Simulation summary

Within DFT (PBEsol), Ge2BiSbTe5 (Cm, No. 8) is found to have a cell parameter a of 13.47 angstrom, a unit-cell parameter b of 6.046 angstrom, a unit-cell parameter c of 9.481 angstrom, a ρ_calc of 6.710 g/cm3, a mean NN distance of 2.852 angstrom and a lattice angle β of the conventional cell of 134.4 °.
SnHf2Sr3O9 (P4/mmm, No. 123) (at 2.5 GPa) was studied in DFT (r2SCAN), where its effective mass of electrons equals 0.44 m0.
BiLi2SbF12 (P-1, No. 2) was studied in DFT (PBEsol) (remark: doubtful), where its harmonic mean of the directional hole effective masses equals 7.468 m0.
Within PBE+D3(BJ), FePSe3 (R-3, No. 148) (-1% biaxial strain in the (0001) plane) (remark: doubtful) is found to have a cell parameter a of 6.098 angstrom, a unit-cell parameter c of 17.37 angstrom, a ρ_calc of 5.765 g/cm3, a mean NN distance of 2.297 angstrom, a distance from iron to the closest atom in its first coordination shell of 2.377 angstrom and a distance from iron to the furthest atom in its first coordination sphere of 2.393 angstrom.
Within MACE-MPA-0 (machine-learned potential), MgHgTe2 (P3m1) is found to have a compression modulus of 34 GPa.
Within DFT (PBEsol), InHgPt (P3m1, No. 156) (P3m1 order with 67% unlike pairs) is found to have a formation enthalpy of -0.23 eV per atom.
ZrNiAl-type RuHfP was studied in revPBE, where its DOS within ~0.2 eV of EF equals 0.607 states/eV per atom.
AlNb2AsS4 (P-3m1) was studied in PET-OMat-S (machine-learned potential), where its formation enthalpy equals -0.72 eV per atom.
gamma titanium aluminide was studied in DFT (PBE), where its DOS within ~0.2 eV of EF equals 0.899 states/eV per atom, its mean magnitude of the group velocity on the Fermi surface equals 3.711 10⁵ m/s, its Voigt–Reuss–Hill shear modulus equals 69.43 GPa, its VRH Young's modulus equals 173.1 GPa and its relative total energy (P-6m2 phase taken as zero) equals -158.5 meV atom⁻¹. Measurements on TiAl (γ, P4/mmm) find a shear modulus of 70.1 GPa and a Young's modulus of 175 GPa.
GaLuPAs (Pmm2, No. 25) (+0.8% biaxial strain in the (010) plane) was studied in PET-OMat-S (machine-learned potential), where its V/N equals 26.9 Å³ per atom.
Sn3GeO8 (Pmmm, No. 47) was studied in DFT (PBE), where its distance from tin to the furthest atom in its first coordination sphere equals 2.151 angstrom.
Al4TaTi (Amm2, No. 38) (-2% uniaxial strain along [010]) was studied in DFT (r2SCAN), where its DOS within ~0.2 eV of EF equals 0.386 states/eV per atom.